We ran DFT-PBEsol on the (1 1 0) face of Fr$_{2}$Se in Fm$\bar{3}$m (6.0 Å slab) and found that its IP is 3.0 eV.
We ran DFT (r2SCAN) on the (0 1 0) face of CdHg$_{2}$Se$_{3}$ in Cc (13.0 Å slab) and found that its IP is 5.6 eV.
When the (1 0 0) face of K$_{2}$PdS$_{2}$ in Immm (7.2 Å slab) is calculated with r2SCAN+D3(BJ), the IP is 3.0 eV.
We ran r2SCAN+D3(BJ) on the (1 1 0) face of LaLu$_{2}$AlO$_{6}$ in Pmn2$_{1}$ (9.3 Å slab) and found that its IP is 4.3 eV.
When the (1 0 0) face of LiAgMoO$_{4}$ in I$\bar{4}$ (5.0 Å slab) is calculated with HSEsol, the IP is 8.0 eV.
We ran r2SCAN+rVV10 on the (100) surface of Pb4SnSe5 in C2/m (18.6 Å film) and found that its IP is 4.4 eV.
When the (0 1 0) face of Sr$_{2}$FeO$_{3}$ in Immm (7.6 Å slab) is calculated with r2SCAN+rVV10, the IP is 2.2 eV.
We ran rVV10 on a sheet of HfSe3 in P21/m (3 layers) and found that its IP is 5.4 eV.
When the (1 1 0) face of silver aluminium oxide (AgAlO$_{2}$) in I$\bar{4}$2d (5.2 Å slab) is calculated with TASK, the IP is 5.5 eV.
We ran DFT (r2SCAN) on the (11$\bar{2}$0) face of Sc$_{2}$CSe in R3m (5.6 Å slab) and found that its IP is 3.7 eV.
We ran DFT-PBEsol on the (0 1 0) face of CoPTe in Pca2$_{1}$ (11.6 Å slab) (remark: doubtful: the k-points may have missed a band edge, or a crossing of bands) and found that its IP is 4.8 eV.
We ran HISS+SOC on the (1 1 0) face of Rb$_{3}$CoH$_{6}$ in Fm$\bar{3}$m (6.0 Å slab) and found that its IP is 4.5 eV.
When the (1 0 0) face of Zn$_{2}$AlNO$_{2}$ in Cmc2$_{1}$ (4.7 Å slab) is calculated with hybrid DFT (HSE06), the IP is 6.1 eV.
We ran WC on the (1 1 0) face of Hg$_{2}$SeTe in I$\bar{4}$2d (4.5 Å slab) and found that its IP is 5.3 eV.
When the (0 0 1) face of SrCa$_{2}$Te$_{3}$ in Immm (13.6 Å slab) is calculated with DFT (LDA), the IP is 4.6 eV.
We ran DFT (r2SCAN) on the (11$\bar{2}$0) face of GaB$_{2}$P$_{2}$Sb in P3m1 (7.2 Å slab) and found that its IP is 5.1 eV.